Computed values

[r2SCAN] regular Si-Si bond site in the near-interface region of SiO2 on (001)-oriented Si0.5Ge0.5 pseudomorphically strained to Si, at a depth of 1.6 Å in the Si0.5Ge0.5 from interface 1 (remark: one site in one model; shallow levels aren't counted): defect charge q stable over the whole Si0.5Ge0.5 bandgap = 0.00 e
[r2SCAN] amorphous In-Ga oxide (In:Ga = 1:5), In atom (bonded to 5 O; 3.81 Å from the defect) at an O vacancy (charge 0; the missing O was bonded to 2 In and 2 Ga; nearest metals Ga at 1.0 Å, Ga at 2.2 Å, In at 2.2 Å, In at 2.8 Å and Ga at 3.2 Å) (remark: such values missed their lab check, which had only other elements; a learned potential made the glass): C_Q(¹¹⁵In) = 159 MHz, quadrupole asymmetry parameter η = 0.51
[HSE06 on r²SCAN geometries] amorphous Ga-Zn oxide (Ga:Zn = 1:2), O atom (neighbours Zn at 1.88 Å (which has 4 O), Zn at 1.98 Å (2 O), Zn at 2.01 Å (4 O), Zn at 2.12 Å (4 O); 3.12 Å from the defect) at an O vacancy with one H 2.6 Å away (charge -1; as H on metal; the missing O was bonded to 4 Zn; the metals nearest to the vacant site are Zn at 1.5 Å, Zn at 1.6 Å, Zn at 1.8 Å, Zn at 2.1 Å and Zn at 3.5 Å) (remark: such values missed their lab check; a learned potential made the glass; metals trap two of the electrons, and in HSE06 such forms are almost never as stable as charge +1; the sign means little, as η is near 1): ¹⁷O quadrupolar coupling constant C_Q = 1.30 MHz, quadrupole asymmetry parameter η = 0.92
[r²SCAN+rVV10 + harmonic transition-state theory on rescaled rev-vdW-DF2 geometries and vibrations] boron outdiffusion at the niobium (110) surface, 1.6 B atoms/nm², from the most stable subsurface site within 2.15 Å of the surface to the most stable surface site (remark: not checked against measurements): base-10 logarithm of the rate constant in s⁻¹ at 200 °C = 3.2, base-10 logarithm of the rate constant in s⁻¹ at 300 °C = 4.9, base-10 logarithm of the rate constant in s⁻¹ at 400 °C = 6.2
[ωB97M-V/SMD//B3LYP-D4 with 12 explicit outer waters and a learned potential's vibrations] aqueous conversion of [Al(C2H4NO2)(H2O)4]²⁺ (octahedral, singlet, ligand bound by 1 amine N and 1 carboxyl O) to [Al(C2H5NO2)(OH)(H2O)4]²⁺ (octahedral, singlet, ligand bound by 1 carboxyl O, protonated at amine N), balanced by liquid water; ligand, in any protonation state: glycinate (remark: not checked against measurements; unsure by about 10 kJ/mol): standard Gibbs energy change (ΔG°, 25 °C) = 12.0 kJ mol⁻¹
[harmonic transition-state theory on r²SCAN+rVV10//rev-vdW-DF2] IrH(PF3)4* → IrH(PF3)3* + PF3* on Ir(111) precovered with 5.0 O atoms/nm², A = 1.61 nm² (remark: the same calculation in rev-vdW-DF2 missed its lab check on clean surfaces' barriers; any barrier to entering the layer is left out; the saddle is mainly another motion than the bond's breaking; may be too fast, as any rise to the separated fragments isn't counted): common logarithm of the reaction probability per surface collision from the gas phase at 300 °C, layer blocking not included = -2.9
[DD-PBE0 on r²SCAN geometries] interstitially incorporated Rh in amorphous Si2N2O, Fermi level in the centre of the gap (remark: not checked against measurements; a learned potential made the glass; no lower charge was tried; the guest binds to a flaw of the glass in some cells): lowest-energy charge state = 0.00 e
[r²SCAN+rVV10] bare Co(0001) following chlorine adsorption, 6.3 × 10¹⁴ cm⁻² Cl added, cell area 0.63 nm²: mean Bader charge (added Cl bonded to 3 Co, in an hcp hollow) = -0.55 e, mean Cl-Co bond length (added Cl bonded to 3 Co, in an hcp hollow) = 2.343 Å